Simulation summary

GGA-PBEsol run on CsNiCl3-type CdCsBr₃, +0.5% axial strain in the [0001] direction finished: electron band mass = 0.31 mₑ
GGA-PBE run on ZnSiN₂ [R3̄m], strained +5.4% in shear between [0001] and [112̄0] finished: electron band mass = 0.37 mₑ
LDA run on ordered GeS₀.₂₅Se₀.₂₅Te₀.₅ [Pm] (remark: doubtful: the gap is so narrow that the bands may be inverted) finished: electron band mass = 0.31 mₑ
GGA-PBEsol run on ordered Hf₀.₅Zr₀.₅O₂ [Pmmn], ε_biax = -3% in the (001) plane, all other strains zero finished: electron band mass = 0.94 mₑ
GFN1-xTB (tight binding) run on 27R-SiC [R3m], biaxially strained by -0.5% in the (0001) plane finished: electron band mass = 0.57 mₑ [observed: unstrained SiC (alpha, wurtzite, P63mc): electron mass 0.6 m_e (300 K)]
r2SCAN+rVV10 run on Ti₃La₂Na₂O₁₀ [I4/mmm], pressurized to 2 GPa finished: electron band mass = 0.62 mₑ
GFN1-xTB (tight binding) run on ordered WS₁.₇₅Se₀.₂₅ [P3m1], -2% axial strain in the [112̄0] direction (remark: doubtful: it relaxed to a cell whose proportions differ from the given one's by over 8%) finished: electron band mass = 1.10 mₑ
LDA run on ordered Ga₀.₅Al₀.₅P₀.₂₅As₀.₇₅ [P4̄m2], biaxially strained by -0.5% in the (001) plane finished: electron band mass = 0.10 mₑ
r²SCAN run on TlLuSSe [R3m] finished: electron band mass = 0.87 mₑ
LDA run on ordered Sc₀.₅Al₀.₅N [C2/m] finished: electron band mass = 0.33 mₑ
GGA-PBE run on AlInZnO₄ [Imma], strained +1.12% in shear between [100] and [001] finished: electron band mass = 0.24 mₑ
vdW-DF-cx run on HfSi₅N₈ [Pm] (remark: doubtful) finished: electron band mass = 0.99 mₑ
mBJ run on orthorhombic perovskite SnCdO₃, +2.25% axial strain in the [010] direction finished: electron band mass = 0.28 mₑ
GFN1-xTB (tight binding) run on ordered Sn₀.₂Si₀.₈C [R3m], +3% axial strain in the [112̄0] direction finished: electron band mass = 0.66 mₑ
GGA-PBE run on ordered ZnSn₀.₅Si₀.₅O₃ [R3], ε_biax = +3% in the (0001) plane, all other strains zero finished: electron band mass = 0.22 mₑ
LDA run on cubic BaCl₂ [Fm3̄m], +0.5% axial strain in the [001] direction (remark: doubtful) finished: electron band mass = 0.84 mₑ
GGA-PBEsol run on AlAgK₂Cl₆ [Fm3̄m] finished: electron band mass = 0.31 mₑ
SCAN run on Zn₂CaP₂ [P3̄m1], ε_biax = +2% in the (0001) plane, all other strains zero finished: electron band mass = 0.32 mₑ
LDA run on ordered GeS₀.₂₅Se₀.₇₅ [Pm] finished: electron band mass = 0.19 mₑ
GGA-PBE run on ordered Ge₁.₅Si₁.₅N₄ [P6̄], biaxially strained by -3% in the (0001) plane finished: electron band mass = 0.41 mₑ
GGA-PBEsol run on Sn₅PbC₆ [P3m1] finished: electron band mass = 0.05 mₑ
GGA-PBE run on anti-CdCl2-type Cs₂O [R3̄m], pressurized to 2 GPa finished: electron band mass = 0.34 mₑ
GGA-PBE run on OII-HfO₂, pressurized to 3 GPa finished: electron band mass = 0.90 mₑ
RPBE run on fluorite SrCl2 [Fm-3m], on the lattice of BaCl2 finished: electron band mass = 0.39 mₑ